Cu₂NiSn (space group R3m), at 10 GPa | AM05 | density of states N(E) averaged over approximately EF ± 0.2 eV: 0.393 states/eV per atom
RuMo₃ (space group P2₁/m) | LDA | density of states N(E) averaged over approximately EF ± 0.2 eV: 0.967 states/eV per atom
WAl₅ (space group R32), +2% isotropic strain within the (101̄0) plane | r2SCAN | density of states N(E) averaged over approximately EF ± 0.2 eV: 0.264 states/eV per atom | strain-induced change in total energy: 11.36 meV atom⁻¹ | average in-plane stress (tensile positive): 5.901 GPa
Sc₄RhAu₂Ga (space group R3̄m) | AM05 | density of states N(E) averaged over approximately EF ± 0.2 eV: 0.688 states/eV per atom
ScCu2Ga4 (space group I4/mmm), at 8 GPa | LDA | density of states N(E) averaged over approximately EF ± 0.2 eV: 0.424 states/eV per atom
Ti2FeIr2PdAl2 (space group P-4m2) | WC | density of states N(E) averaged over approximately EF ± 0.2 eV: 0.471 states/eV per atom | degree of spin polarisation around EF: 29.39 % | maximum atom-resolved spin moment: 0.717 μ_B
TaPtS2Se2 (space group Pm) | rVV10+SOC | density of states N(E) averaged over approximately EF ± 0.2 eV: 0.521 states/eV per atom
Nb₂Ta₄Mo₃ (space group P3̄m1), lattice fixed to that of Nb₂W₄Mo₃ | r2SCAN | density of states N(E) averaged over approximately EF ± 0.2 eV: 0.835 states/eV per atom
SmMn2Sn2 (space group I4/mmm) | HSE06 (remark: not the ground state) | density of states N(E) averaged over approximately EF ± 0.2 eV: 0.337 states/eV per atom | degree of spin polarisation around EF: 29.57 % | maximum atom-resolved spin moment: 5.856 μ_B
AgNiS₂ (space group P6₃/mmc), +1.5% isotropic strain within the (0001) plane | PBEsol | density of states N(E) averaged over approximately EF ± 0.2 eV: 0.629 states/eV per atom | strain-induced change in total energy: 3.194 meV atom⁻¹ | average in-plane stress (tensile positive): 2.080 GPa
Sr₂Ga₂Bi (space group Cmmm) | mBEEF | density of states N(E) averaged over approximately EF ± 0.2 eV: 0.507 states/eV per atom
TaS2 (space group R-3m) | MN12-L | density of states N(E) averaged over approximately EF ± 0.2 eV: 0.495 states/eV per atom | mean Fermi speed: 5.358 10⁵ m/s
GaBi (space group P2/m) | HSE06 | density of states N(E) averaged over approximately EF ± 0.2 eV: 0.411 states/eV per atom | mean Fermi speed: 11.70 10⁵ m/s
Si₂C₃ (space group Imm2), at 2 GPa | r²SCAN-L | density of states N(E) averaged over approximately EF ± 0.2 eV: 0.135 states/eV per atom
Pt₃SSe₃Te₂ (space group Cm) | HSE06 | density of states N(E) averaged over approximately EF ± 0.2 eV: 0.199 states/eV per atom
Y₃O (space group R3̄c) | PBEsol | density of states N(E) averaged over approximately EF ± 0.2 eV: 1.055 states/eV per atom